DFT results

Formula; Symmetry; System; Functional; Remark; Result; expt.
Al2ScInN4; R3m; Ge substituting for In, 1 in 4; TPSS; -; "calculated largest eigenvalue gap in the neighborhood of the Fermi level 0.882 eV; calculated energy of the lowest unoccupied state relative to the highest occupied state 0.000 eV"; -
AlC2InTi6; #123; -; LDA; doubtful: the average over energy may be far from the value at the Fermi level itself, and can even change the other way; N(E) within ~0.4 eV of EF 0.674 states/eV per atom; -
W2MoSi6; C222; (001) surface, 19.8 Å film; r²SCAN; doubtful: it includes the strain energy of another functional's geometry; E_surf 2.13 J/m^2; -
CoOPtSe; #160; (11-20)-oriented surface, 7.9 Å film; GGA-PBE; -; E_surf 0.44 J/m^2; -
SrSi2; P4132; As substituting for Si, 1 in 16; MACE-MPA-0+D3(BJ) (machine-learned potential); -; substitution energy E_sub -0.21 eV; -
O4TaV; #65; -; GGA-PBEsol; -; "N(E) within ~0.2 eV of EF 0.560 states/eV per atom; spin polarization near the Fermi level 89.13 %; largest on-site spin moment 1.365 μ_B"; -
IrSbTe; #29; (100)-oriented surface, 9.6 Å film; GGA-PBEsol; doubtful: the gap is so narrow that the bands may be crossed or inverted; calculated direct band gap 0.299 eV; -
Y2CH2; #164; -; revPBE; doubtful; N(E) within ~0.2 eV of EF 0.085 states/eV per atom; -
SrCa3Mg8; P3m1; neutral Mg vacancy (site 4 of 4), 36-atom cell; GGA-PBEsol; -; "average outward displacement of the defect's nearest neighbors -0.009 Å; maximum atomic displacement in the host lattice 0.069 Å"; -
wurtzite MgO; P63mc; (10-10) surface, 5.7 Å film; GGA-PBEsol; -; "⟨dNN⟩ 1.897 Å; film thickness (nucleus to nucleus) 3.670 Å; shortest nearest-neighbor distance 1.885 Å"; -
alpha-cristobalite silicon(IV) oxide; #92; (001)-oriented surface, 8.7 Å film; LDA; -; ionization potential 8.38 eV; SiO2 (amorphous): ionisation energy = 9.4 eV
Cd3HgSeTe4Zn; #21; -; GGA-PBE; doubtful: it relaxed to a cell whose proportions differ from the given one's by over 8%; heat of formation -0.42 eV per atom; -
CuAu-type copper indium selenide; -; Cu_i^0 center, 32-atom cell, from the pure elements; MACE-MPA-0 (machine-learned potential); -; E_form 1.14 eV; -
Mg2Mn2N; #123; Vac_Mn^0 center (10-fold site), 30-atom cell; vdW-DF2; not the ground state; "N(E) within ~0.4 eV of EF 0.659 states/eV per atom; spin polarization near the Fermi level -32.41 %; cell spin magnetic moment 28.59 μ_B; largest on-site spin moment 3.798 μ_B"; -
KAuCl4 (potassium chloroaurate); #14; Vac_Cl^0 center (site 2 of 4), 24-atom cell; HSE06@PBE; doubtful; "calculated energy of the lowest unoccupied state relative to the highest occupied state 1.855 eV; cell spin magnetic moment 1 μ_B; largest on-site spin moment 0.374 μ_B"; -
K; Im-3m; (111) surface, 7.5 Å film; GGA-PBE; doubtful; N(E) within ~0.2 eV of EF 0.749 states/eV per atom; -
Ba3CaH8; #221; Vac_H^0 center, 48-atom cell, from the pure elements; GGA-PBE; -; E_form 0.20 eV; -
CoRuSi2; #4; (100)-oriented surface, 9.1 Å film; optB88-vdW; -; calculated energy band gap 0.00 eV; -
Cs3F2KO6P2; #31; -; SevenNet-0 (machine-learned potential); -; bulk modulus B 21 GPa; -
Al2NiRu; #225; Al_Ru^0 center, 32-atom cell; r2SCAN+rVV10; -; N(E) within ~0.4 eV of EF 0.377 states/eV per atom; -
rhombohedral tetraaluminium tricarbide; -; (10-11)-oriented surface, 5.8 Å film; GGA-PBEsol; -; electron affinity χ 2.61 eV; -
rock-salt AlAs; Fm-3m; Hg substituting for Al, 1 in 16; LDA; doubtful: it includes the strain energy of another functional's geometry; substitution energy E_sub 1.21 eV; -
HfSe4Sn; #12; 2D sheet, 2 layers; HSE06@PBE; -; ionization potential 6.19 eV; -
H2KRb; #166; Ba_K center, 1 in 7; HSEsol; doubtful; cell spin magnetic moment 1 μ_B; -